DFT results

AlB2-type YB2 in P6/mmm, F substituting for B, 1 in 36 by r²SCAN → electronic density of states near the Fermi level (within about 0.4 eV) 0.301 states/eV per atom
Ti₂Co₃Cu₃ in Fmmm by GGA-PBEsol → electronic density of states near the Fermi level (within about 0.4 eV) 0.514 states/eV per atom, largest normal-mode wavenumber at the simulation cell's Brillouin-zone center 313.9 cm⁻¹
Ge₉S₉AsSe₈, 2D slab, far pair by GGA-PBEsol → electronic density of states near the Fermi level (within about 0.4 eV) 0.062 states/eV per atom
Hf₅In₃ in P6₃/mcm, neutral Hf vacancy (8-fold site), 32-atom cell by GGA-PBEsol → electronic density of states near the Fermi level (within about 0.4 eV) 0.926 states/eV per atom
Ca₂ZnGa₃Al₄ in P4̄m2, neutral Ga vacancy (4-fold site), 30-atom cell by r²SCAN → electronic density of states near the Fermi level (within about 0.4 eV) 0.287 states/eV per atom
Ca₆Mg₅Al in C2/m by rMS-RPBEl → electronic density of states near the Fermi level (within about 0.4 eV) 0.692 states/eV per atom
inverse perovskite Yb₃SnO, substitutional Sb on the Sn site, 1 in 8 by HSE (remark: doubtful) → electronic density of states near the Fermi level (within about 0.4 eV) 0.069 states/eV per atom
Ti₃InS₆ in P3̄m1 by r2SCAN+rVV10 → electronic density of states near the Fermi level (within about 0.4 eV) 0.386 states/eV per atom
Ti₆Ir₅ in Cmmm by HSE → electronic density of states near the Fermi level (within about 0.4 eV) 0.591 states/eV per atom
LaZnAl in P4/nmm by HSE → electronic density of states near the Fermi level (within about 0.4 eV) 0.630 states/eV per atom
C49 hafnium disilicide in Cmcm, substitutional Ga on the Si site (next to 6 Hf and 2 Si), 12.5% Ga by TM → electronic density of states near the Fermi level (within about 0.4 eV) 0.181 states/eV per atom
Hf3STe5 in P3m1, Sb substituting for Te (site 5 of 5), 1 in 20 by optB88-vdW → electronic density of states near the Fermi level (within about 0.4 eV) 0.232 states/eV per atom